{"formula": "a-Al₂O₃ (7.2 OH/nm²)", "case": "C atom (bonded to 3 H and Hf) of intact adsorbed Hf(MeCp)2Me(OMe), at a coverage of 0.45/nm²", "xc": "PBEsol ΔSCF on r²SCAN+rVV10 geometries", "remark": "its lab check passed, but had no case like this; one small patch, and a learned potential made the glass; the surface is metastable, as it has a lower form; a bond of the surface opens", "binding energy Eb of the carbon 1s level with respect to the vacuum level of the surface without adsorbates (calibrated to one measured line) [eV]": 287.81}
{"formula": "SiO₂(101) (α-cristobalite, single SiOH: 4.9 nm⁻²)", "case": "C atom (in a molecule with no bond to the surface; bonded to 3 H and Si) of intact adsorbed SiHMe(OEt)2, at a coverage of 0.61/nm²", "xc": "HSE06 ΔSCF on r²SCAN+rVV10 geometries", "remark": "its lab check passed, but had no case like this", "binding energy Eb of the carbon 1s level with respect to the vacuum level of the surface without adsorbates (calibrated to one measured line) [eV]": 290.22}
{"formula": "bare monoclinic-phase HfO₂ (-111) substrate", "case": "C atom (bonded to 3 H and S) of intact adsorbed MeSH, at a coverage of 0.76/nm²", "xc": "HSE06 ΔSCF on r²SCAN+rVV10 geometries", "remark": "its lab check passed, but had no case like this; at best metastable, as a reacted form is lower", "binding energy Eb of the carbon 1s level with respect to the vacuum level of the surface without adsorbates (calibrated to one measured line) [eV]": 291.00}
{"formula": "clean β-Si₃N₄(0001) slab", "case": "C atom (bonded to H, N and 2 C; one of 2 alike) of intact adsorbed SiH3(NiPr2), at a coverage of 0.67/nm²", "xc": "r²SCAN ΔSCF on r²SCAN+rVV10 geometries", "remark": "its lab check passed, but had no case like this; the surface is metastable, as it has a lower form; at best metastable, as a reacted form is lower", "binding energy Eb of the carbon 1s level with respect to the vacuum level of the surface without adsorbates (calibrated to one measured line) [eV]": 292.23}